Computed values

orthorhombic MnMg₂Se₃(100) (Imm2), 8.4 Å film | LDA (remark: not the ground state) | maximum local spin moment: 4.626 μ_B